DFT-HSE06 gives near-interface Si_C in SiO2/4H-SiC (polar faces) (Si-coordinated site (CN = 4) in 4H-SiC, d = 1.1 Å from interface 1, (0001) Si face in contact with SiO2) (remark: one site in one model; this method missed its lab check) a trap energy ET − EV for the +1/0 transition, with EV of 4H-SiC of 0.15 eV, a +1/0 defect level measured down from the conduction-band bottom of 4H-SiC of 2.98 eV, a +1/0 trap level above the valence band edge of amorphous SiO2 of 2.32 eV and a (+1/0) charge transition level below the CBM of amorphous SiO2 of 5.15 eV.
HSE06 (relaxed in HSE06) + transition-state theory with r²SCAN prefactors gives H interstitial in amorphous In-Ga-Zn-O (In:Ga:Zn = 1:1:4) (sample average) (remark: a learned potential made the glass; the activation energy is too high, to judge by measurements) a lg(D / cm² s⁻¹) at 100 °C, Fermi level at EC, with trapping at charge -1 of -17.1, a lg(D / cm² s⁻¹) at 200 °C, Fermi level at EC, with trapping at charge -1 of -13.7, a lg(D / cm² s⁻¹) at 300 °C, Fermi level at EC, with trapping at charge -1 of -11.5 and a lg(D / cm² s⁻¹) at 400 °C, Fermi level at EC, with trapping at charge -1 of -10.0.
HSE06 on r²SCAN geometries gives an O atom (bonded to 3 In; 3.61 Å from the defect) at interstitial H (charge -1; as H on metal; nearest metals Zn at 1.7 Å, In at 2.0 Å, Ga at 2.5 Å, Zn at 3.0 Å and In at 3.1 Å) in amorphous multicomponent oxide with In, Ga and Zn cations in a mole ratio of 4:2:3 (remark: such values missed their lab check; a learned potential made the glass; usually not the lowest form at this charge; includes a lasting rearrangement of the glass) a ¹⁷O quadrupolar coupling constant C_Q of 6.47 MHz.
harmonic transition-state theory on rev-vdW-DF2 gives the reaction CH2CHC(CCH)CHC* → CHCHC(CCH)CHC* + H* on Ru(10-15) (remark: this method missed its lab check on barriers) a log10 kf(200 °C) in s⁻¹ of 8.0, a log10 kf(300 °C) in s⁻¹ of 8.9, a log10 kf(400 °C) in s⁻¹ of 9.5 and a log10(k_rev/s⁻¹) at 300 °C, per site at unit coverages of 7.5.